MACE-MPA-0 (machine-learned potential) predicts that hexagonal Ti5In (#189) has an elastic constant C44 of 37.00 GPa, a Poisson's ratio (Hill average) of 0.366, a longitudinal speed of sound in a polycrystal of 5.316 km/s, a transverse speed of sound in a polycrystal of 2.440 km/s and an elastic Debye temperature of 313.0 K.
r2SCAN gives RbF2 (I4/mmm) an elastic constant C44 of 7.59 GPa, a Poisson's ratio (Hill average) of 0.288, a longitudinal speed of sound in a polycrystal of 3.291 km/s, a transverse speed of sound in a polycrystal of 1.796 km/s and an elastic Debye temperature of 224.7 K.
PBEsol gives In4AlP4Sb (Cm) (remark: doubtful: it relaxed to a cell whose proportions differ from the given one's by over 8%) an elastic constant C44 of 24.30 GPa, a Poisson's ratio (Hill average) of 0.306, a Vickers hardness (empirical estimate) of 4.148 GPa, a longitudinal speed of sound in a polycrystal of 4.589 km/s, a transverse speed of sound in a polycrystal of 2.424 km/s and an elastic Debye temperature of 272.3 K.
MACE-MPA-0 (machine-learned potential) predicts that tetragonal LuCuCoP2 (#119) has an elastic constant C44 of 67.59 GPa, a Poisson's ratio (Hill average) of 0.304, a longitudinal speed of sound in a polycrystal of 5.246 km/s, a transverse speed of sound in a polycrystal of 2.785 km/s and an elastic Debye temperature of 385.8 K.
MACE-MPA-0 (machine-learned potential) predicts that Ga4BAs3Sb2 (R3m) has an elastic constant C44 of 27.16 GPa, a Poisson's ratio (Hill average) of 0.288, a Vickers hardness (empirical estimate) of 4.679 GPa, a longitudinal speed of sound in a polycrystal of 4.426 km/s, a transverse speed of sound in a polycrystal of 2.417 km/s and an elastic Debye temperature of 279.2 K.
r2SCAN+D3(BJ) predicts that rhombohedral bismuth triiodide has an elastic constant C44 of 5.08 GPa and a Poisson's ratio (Hill average) of 0.253.
PET-OMat-S (machine-learned potential) predicts that tetragonal Ta5Nb4Pt (#123) has an elastic constant C44 of 26.46 GPa, a Poisson's ratio (Hill average) of 0.416, a longitudinal speed of sound in a polycrystal of 4.119 km/s, a transverse speed of sound in a polycrystal of 1.560 km/s and an elastic Debye temperature of 201.1 K.
PET-OMAD-S (machine-learned potential) gives tetragonal Zn2SnGeP4 (#82) an elastic constant C44 of 53.37 GPa, a Poisson's ratio (Hill average) of 0.270, a longitudinal speed of sound in a polycrystal of 5.419 km/s, a transverse speed of sound in a polycrystal of 3.044 km/s and an elastic Debye temperature of 365.7 K.
MACE-MPA-0 (machine-learned potential) predicts that tetragonal LiLuS2 (#141) has an elastic constant C44 of 32.05 GPa, a Poisson's ratio (Hill average) of 0.217, a longitudinal speed of sound in a polycrystal of 4.487 km/s, a transverse speed of sound in a polycrystal of 2.698 km/s and an elastic Debye temperature of 330.9 K.
PBEsol predicts that rhombohedral strontium orthovanadate (#166) has an elastic constant C44 of 31.33 GPa, a Poisson's ratio (Hill average) of 0.322, a longitudinal speed of sound in a polycrystal of 5.511 km/s, a transverse speed of sound in a polycrystal of 2.824 km/s and an elastic Debye temperature of 392.5 K.
SevenNet-l3i5 (machine-learned potential) predicts that HfAuN (R-3m) has an elastic constant C44 of 43.98 GPa, a Poisson's ratio (Hill average) of 0.383, a longitudinal speed of sound in a polycrystal of 3.774 km/s, a transverse speed of sound in a polycrystal of 1.643 km/s and an elastic Debye temperature of 216.9 K.
MACE-MPA-0 (machine-learned potential) predicts that tetragonal ordered Ta0.8Nb0.2Mo (#123) has an elastic constant C44 of 47.50 GPa, a Poisson's ratio (Hill average) of 0.369, a longitudinal speed of sound in a polycrystal of 5.396 km/s, a transverse speed of sound in a polycrystal of 2.456 km/s and an elastic Debye temperature of 321.2 K.
PET-OMAD-S (machine-learned potential) predicts that rhombohedral Ag6Cu (#148) has an elastic constant C44 of 30.93 GPa, a Poisson's ratio (Hill average) of 0.360, a longitudinal speed of sound in a polycrystal of 3.936 km/s, a transverse speed of sound in a polycrystal of 1.840 km/s and an elastic Debye temperature of 245.2 K.
SevenNet-l3i5 (machine-learned potential) gives trigonal NiBiTe (#156) an elastic constant C44 of 6.99 GPa, a Poisson's ratio (Hill average) of 0.383, a longitudinal speed of sound in a polycrystal of 2.499 km/s, a transverse speed of sound in a polycrystal of 1.088 km/s and an elastic Debye temperature of 126.0 K.
MACE-MPA-0 (machine-learned potential) gives tetragonal La4CuZn (#123) an elastic constant C44 of 16.94 GPa, a Poisson's ratio (Hill average) of 0.300, a longitudinal speed of sound in a polycrystal of 2.888 km/s, a transverse speed of sound in a polycrystal of 1.542 km/s and an elastic Debye temperature of 166.1 K.
SevenNet-l3i5 (machine-learned potential) predicts that tetragonal CaNb2Ru3 (#123) has an elastic constant C44 of 34.33 GPa, a Poisson's ratio (Hill average) of 0.342, a longitudinal speed of sound in a polycrystal of 4.564 km/s, a transverse speed of sound in a polycrystal of 2.239 km/s and an elastic Debye temperature of 289.5 K.